| formula | case | method | remark | result |
|---|---|---|---|---|
| Se + Sr system (two neutral atoms in free space) | lowest state found, a positive value means Sr is the positive end of the dipole | scalar-relativistic r2SCAN | - | μ at 0.7 Å separation 2.30 D; μ at 0.8 Å separation 2.44 D; μ at 0.9 Å separation 2.49 D; μ at 1 Å separation 2.48 D; μ at 1.1 Å separation 0.34 D; μ at 1.2 Å separation 0.71 D |
| gaseous Te(CF3)2 | name: bis(trifluoromethyl)tellurium | ωB97M-V without VV10//ωB97X-D3(BJ) | - | dipole moment μ 1.82 D |
| gaseous ReCl | name: rhenium monochloride | ωB97M-V without VV10//ωB97X-D3(BJ) | a ground state's spin is unsure | dipole moment μ 2.57 D |
| gaseous Ga(OAc)2 | name: bis(acetato)gallium | ωB97M-V without VV10//ωB97X-D3(BJ) | - | dipole moment μ 1.53 D |
| Se + Br system (two neutral atoms in free space) | lowest state found, a positive value means Br is the positive end of the dipole | scalar-relativistic r2SCAN | - | μ at 1.3 Å separation 1.21 D; μ at 1.4 Å separation 1.23 D; μ at 1.5 Å separation 1.22 D; μ at 1.6 Å separation 1.16 D; μ at 1.8 Å separation 0.92 D; μ at 2 Å separation 0.52 D |
| N + Ge system (two neutral atoms in free space) | lowest state found, a positive value means Ge is the positive end of the dipole | scalar-relativistic r2SCAN | - | μ at 0.125 Å separation 2.97 D; μ at 0.15 Å separation 2.58 D; μ at 0.2 Å separation 1.50 D; μ at 0.25 Å separation -1.68 D; μ at 0.3 Å separation -0.62 D; μ at 0.35 Å separation 2.20 D |
| Ne + La system (two neutral atoms in free space) | lowest state found, a positive value means La is the positive end of the dipole | scalar-relativistic r2SCAN | - | μ at 1.1 Å separation 0.98 D; μ at 1.2 Å separation 0.06 D; μ at 1.3 Å separation -0.58 D; μ at 1.4 Å separation -0.97 D; μ at 1.5 Å separation -1.16 D; μ at 1.6 Å separation -1.22 D |
| gaseous SiMe3(iPr-amd) | iPr-amd: N,N'-diisopropylacetamidinato | PBE0-D3(BJ) | - | μ 2.29 D; E_HOMO -6.06 eV; theoretical E_gap (HOMO-LUMO) 5.75 eV; zero point energy 937.0 kJ mol⁻¹; S° at T = 298 K 592 J/(mol K); harmonic wavenumber of the most intense infrared absorption 1712 cm^-1 |